Computed values

GaAl7N8 (Cm), Ca on Ga's site, an ordered alloy by HSE06 => nearest-neighbour Ca–N distance, charge state +1 2.16 angstrom, displacement of Ca from the lattice site in charge state +1 0.15 angstrom, nearest-neighbour Ca–N distance, charge state 0 2.17 angstrom, displacement of Ca from the lattice site in charge state 0 0.13 angstrom, nearest-neighbour Ca–N distance, charge state -1 2.17 angstrom, displacement of Ca from the lattice site in charge state -1 0.05 angstrom
ordered In0.125Al0.875N (#8), Ca_Al center, an ordered alloy, on the 2a site with 4 N neighbours at a mean 1.91 Å by DD-RSH-CAM => nearest-neighbour Ca–N distance, charge state +1 2.20 angstrom, displacement of Ca from the lattice site in charge state +1 0.10 angstrom